DFT results

crystal, system, theory, remark, surface stress along the 5.24 Å cell edge (tensile positive) [N/m], "surface stress f_⊥ (perpendicular to the 5.24 Å cell edge, positive for tension) [N/m]", unsigned shear surface stress along the cell's 5.24 Å side [N/m]
"free-standing Hf₀.₅Zr₀.₅O₂ slab (parent phase: antipolar orthorhombic Pbca, orientation: (001), cation layers: 5)", "Miller indices referred to a 10.0 × 5.2 × 5.1 Å cell, alternating Hf and Zr planes, clean surface", r2SCAN+rVV10, not checked against measurements, 0.83, 1.15, 0.10